Calculated properties

According to ωB97M-V/C-PCM//B3LYP-D4, the H2O2-induced oxidation in water of the Ge–Si linkage in a GeHF2–SiH3 cluster representing SiGe (3 further explicit waters, etchant at 1 mol/L, multistep oxidation) (remark: this method missed its lab check; ωB97M-V's barriers for Ge and SiGe are far above those from measured etch rates) has a maximum Gibbs energy rise from the reactants or any minimum to a later transition state at 25 °C of 83.7 kJ mol⁻¹ and a log10 of the Eyring rate constant per bond (s⁻¹) at 25 °C and 1 M etchant of -1.9.